Within LAK on r2SCAN geometries, an O atom (bonded to 1 In and 2 Ga; 2.82 Å from the defect) at interstitial H (charge +1; as a hydroxyl; nearest metals Ga at 2.5 Å, Ga at 2.6 Å, Ga at 2.6 Å, In at 2.8 Å and In at 2.9 Å) in non-crystalline In-Ga oxide of metal composition In:Ga = 2:1 (remark: such values missed their lab check; a learned potential made the glass) is found to have a C_Q(¹⁷O) of 4.21 MHz. Au adatom on free-standing 1H-MoTe2 monolayer with a Mo monovacancy was studied in HSE06+rVV10 on r2SCAN+rVV10 geometries (remark: the same calculation in r2SCAN+rVV10 missed its lab check), where its binding strength at the deepest site, measured from the isolated atom (positive if bound) equals 4.50 eV, its transition-state energy for penetration relative to the free atom equals -1.70 eV, its energy relative to an adatom on the pristine sheet at its deepest site equals -3.25 eV and its saddle-point energy for permeation through the sheet, relative to an adatom on the pristine sheet equals -0.45 eV. the surface step SiH2Cl(ads) → SiHCl(ads) + H(ads) on CsCl-structured RuSi(110) with mixed Ru/Si termination was studied in RPBE//rev-vdW-DF2, where its activation energy from the adsorbed reactant equals 0.58 eV. Within ωB97M-V//ωB97X-D3(BJ), the gas-phase dissociation MoCp2Cl⁻ → MoCpCl⁻ + Cp (remark: not checked against measurements) is found to have a ΔE of dissociation at 0 K of 3.73 eV. β-AlLi was studied in RPBE + Boltzmann transport (remark: the same calculation in r2SCAN missed its lab check), where its λ_mfp at 295 K, from ρλ/ρe-ph equals 9.06 nm and its current-weighted electron mean free path at 295 K equals 11.5 nm. Within RPBE//rev-vdW-DF2, the decomposition of surface-bound BH2OH to surface-bound BHOH and hydrogen adatom on Mo(110) (remark: not checked against measurements) is found to have a reaction energy for separately adsorbed reactants and products of -0.19 eV. Within r2SCAN + a Boltzmann size-effect model, AlWB MAB phase (J ∥ [001] on (010), single crystal, Fuchs-Sondheimer-type diffuse surfaces with p = 0) (remark: not checked against measurements; its bulk resistivity comes from a calculation that missed its lab check) is found to have a 295 K resistivity of a square nanowire, 5 nm × 5 nm cross-section of 65.3 μΩ-cm, a 295 K resistivity of a square nanowire, 10 nm × 10 nm cross-section of 43.8 μΩ-cm and a 295 K resistivity of a square nanowire, 20 nm × 20 nm cross-section of 32.3 μΩ-cm. A complex of a gallium vacancy defect and indium-site tungsten in ZnGaInO4 (space group P2/m) (Ga and Zn ordered in rows, charge +2, spin 1, on the In site with 6 O at a mean 2.19 Å, about C1 symmetry, nucleus: Ga with 5 O at 1.82 to 2.16 Å, 2.16 Å from the atom with the most spin) was studied in HSE06 hybrid DFT, where its CQ(⁶⁹Ga) equals -16.7 MHz, its EFG asymmetry parameter η equals 0.56, its atomic spin population (Voronoi partitioning) equals -0.005 electrons, its net s-electron spin within the atom's projector augmented-wave sphere equals -0.003 electrons, its integrated p spin density inside the atomic PAW sphere equals -0.005 electrons and its integrated d spin density inside the atomic PAW sphere equals 0.001 electrons. Within BEEF-vdW on rev-vdW-DF2 geometries, an ordered monolayer of the amine C6H7N (R-NH2 → RNH2*, R = phenyl) on adsorbate-free anatase TiO2(101) (grafting density 3.45 molecules/nm², 2 per simulation cell) (remark: this kind of calculation missed its lab check; such changes were mostly too negative) is found to have a work function change upon coating (vacuum level shift, no band bending) of -1.74 eV. t-phase (P42/nmc) ZrO2 with Y and Sc dopants on 6.25% and 6.25% of the cation sites and compensating vacancies on 3.12% of the O sublattice (zero stress, one Zr28Y2Sc2O62 special quasirandom structure (SQS)) was studied in r2SCAN+rVV10, where its Bader charge of Y (average) equals 2.26 e, its Bader charge of Zr (average) equals 2.69 e, its Bader charge of Sc (average) equals 2.13 e and its Bader charge of O (average) equals -1.36 e. Within r2SCAN on r2SCAN+rVV10 geometries, the reaction B-N + H2 → B-H + H-N of one molecule with one B-N bond in amorphous SiBCN with 8 at.% H (Si28B24N54C8H10 model) (on average for 3 bonds taken as representative) (remark: the same calculation in r2SCAN+rVV10 missed its lab check on reaction energies; the glass is a bond-switching model; this glass's gap and easiest reactions may be those of defects; at some sites the attacked bond doesn't fully break) is found to have a reaction energy ΔE referenced to the isolated molecule and the bare glass, negative if favorable of 0.30 eV. The reaction Ru(tmm)(CO)2* + H2 → Ru(tmm)(CO)2(H2) (which leaves the surface) on AlN(0001), with NH2 on three in four of the top Al atoms and NH3 on the rest, carrying the product of Ru(tmm)(CO)3 → Ru(tmm)(CO)2* + CO (in-plane cell area 1.00 nm²) was studied in r2SCAN+rVV10 (remark: not checked against measurements; the polar slab has an unscreened field; the precursor's own reaction is doubtful), where its activation energy from the adsorbed state equals 0.83 eV, its TS energy relative to separated reactants equals 0.75 eV, its reaction energy from the separated reactants to the adsorbed products equals -0.02 eV, its reaction energy from the separated reactants to the separated products equals 0.49 eV and its product desorption energy equals 0.51 eV.